{"compound": "(101)-oriented α-cristobalite SiO2 with surface concentrations of 2.4 × 10¹⁴ OSi(CH3)3/cm² and 2.4 × 10¹⁴ OH/cm²", "system": "O atom (bonded to C and Si of the surface; accepting an H bond from O) of reacted atomic O (turned into CH3O (with CH3 from the slab, on Si)), coverage 0.61 × 10¹⁴ cm⁻²", "method": "HSE06 ΔSCF on r2SCAN+rVV10 geometries", "remark": "its lab check passed, but had no case like this; one of several forms of this termination; other products may be lower", "core-level O 1s binding energy (from the vacuum level of the adsorbate-free surface, calibrated to one measured line) [eV]": 537.33, "core-level O 1s binding-energy shift (relative to the substrate's own line) [eV]": 0.10}